Computed values

When O3Pb2Pd in Immm, #71 is calculated with DFT (r2SCAN), the formation energy is -0.91 eV per atom.
We ran vdW-DF-cx on Li3BiSe4 in I-42m (remark: doubtful: it includes the strain energy of another functional's geometry) and found that its formation energy is -0.67 eV per atom.
We ran WC on InPd7 in I4/mmm, #139 (remark: doubtful: it includes the strain energy of another functional's geometry) and found that its formation energy is -0.21 eV per atom.
We ran DFT (r2SCAN) on Au3CuIr4Ni2Pt6 in P1, #1 (remark: doubtful: it includes the strain energy of another functional's geometry) and found that its formation energy is 0.08 eV per atom.
We ran MACE-MPA-0 (machine-learned potential) on AlBInP3 in Imm2, #44 and found that its formation energy is -0.14 eV per atom.
We ran PET-MAD-S 1.6 (machine-learned potential) on CaYAg2Sn2 in P-3m1 and found that its formation energy is -0.58 eV per atom.
We ran hybrid DFT (HSE06) on AuCaCuLa in F-43m, #216 (remark: doubtful: it includes the strain energy of another functional's geometry) and found that its formation energy is -0.46 eV per atom.
When AgNa2P in Cmcm, #63 is calculated with DFT (r2SCAN), the formation energy is -0.44 eV per atom.
We ran DFT (PBEsol) on PPbZr2 in P63/mmc, #194 and found that its formation energy is -0.96 eV per atom.
We ran DFT-LDA on AlAs4In4P in Cm, #8 (remark: doubtful: it includes the strain energy of another functional's geometry) and found that its formation energy is -0.26 eV per atom.
When ReRu4V5 in P4/mmm, #123 is calculated with DFT (r2SCAN), the formation energy is -0.32 eV per atom.
We ran DFT-LDA on AgSe2Y in C2/m, #12 (remark: doubtful: it includes the strain energy of another functional's geometry) and found that its formation energy is -1.18 eV per atom.
We ran MS1 on LaBrClI in P-1 (remark: doubtful: it includes the strain energy of another functional's geometry) and found that its formation energy is -2.13 eV per atom.
When calcium peroxide in Fm-3m, #225 is calculated with AM05 (remark: doubtful: it includes the strain energy of another functional's geometry), the formation energy is -1.19 eV per atom. In experiments on CaO2 (I4/mmm), the formation enthalpy is -652.7 kJ/mol (298 K).
We ran r²SCAN+rVV10 on Pt4Rh2NiAl7 in C2/m (remark: doubtful: it includes the strain energy of another functional's geometry) and found that its formation energy is -0.98 eV per atom.
We ran DFT (r2SCAN) on CNTiV in R3m, #160 and found that its formation energy is -1.23 eV per atom.
When Mn3Si2 in R-3m, #166 is calculated with SCAN+rVV10 (remark: doubtful: it includes the strain energy of another functional's geometry), the formation energy is -0.13 eV per atom.
When Cu2CoAl3 in P4/mmm is calculated with SevenNet-l3i5 (machine-learned potential) (remark: doubtful: it relaxed to a cell whose proportions differ from the given one's by over 8%), the formation energy is -0.38 eV per atom.
When Li3O4Rh in I4/mmm, #139 is calculated with vdW-DF2 (remark: doubtful: it includes the strain energy of another functional's geometry), the formation energy is -1.47 eV per atom.
We ran PET-OMat-S (machine-learned potential) on Pb2SSnTe2 in C2/c, #15 and found that its formation energy is -0.39 eV per atom.
When Ag2BiGaS4 in I-42m, #121 is calculated with DFT (PBEsol), the formation energy is -0.32 eV per atom.
When HfMn2Ni9 in I4/mmm (I4/mmm order with 67% unlike pairs) is calculated with PET-OMat-S (machine-learned potential), the formation energy is -0.23 eV per atom.
When ZrFe6Ge4Si2 in P6/mmm is calculated with DFT (PBEsol) (remark: doubtful), the formation energy is -0.46 eV per atom.
When CrMnCo4Al2 in R-3m is calculated with DFT (PBEsol), the formation energy is -0.29 eV per atom.